First-principles data

Within r2SCAN+D3(BJ)-ATM, neutral antisite Nb on the Hf sublattice in HfZrNbN$_{3}$ (space group Imm2) (30 atoms per supercell) is found to have a N(E) within ~0.4 eV of E$_{F}$ of 0.307 states/eV per atom.

Within PET-OMAD-S (machine-learned potential), the (100) surface of NbMo$_{2}$ (space group Fmmm) (7.9 Å thick film) is found to have a surface energy of 3.27 J m-2.

ScTaRuFe (space group P4mm) was studied in RPBE, where its magnetization M equals 0.03 μB/atom.

The (100) surface of IrCu5 (space group C2/m) (12.5 Å film) was studied in DFT (PBEsol), where its N(E) within ~0.2 eV of E$_{F}$ equals 0.552 states/eV per atom.

Within PET-MAD-S 1.6 (machine-learned potential), CdCaAsCl (space group P$\bar{6}$m2) is found to have a cell volume per atom of 28.5 Å^3/atom.

Neutral antisite As on the Ga sublattice in In$_{3}$Ga$_{3}$PAs$_{5}$ (space group R3) (24-atom supercell, referenced to the pure elements) was studied in PBE+D4 (remark: doubtful: it includes the strain energy of another functional's geometry), where its defect formation energy equals 1.82 eV.

Within DFT (PBEsol), a neutral Pd vacancy defect in L12 ScPd$_{3}$ (Pd-rich case, periodic cell with 32 atoms) is found to have a defect formation energy of 1.96 eV.

SiGe (space group P1) was studied in Tersoff (force field), where its mixing energy relative to Ge and Si in the R$\bar{3}$ structure equals 9.334 meV/atom.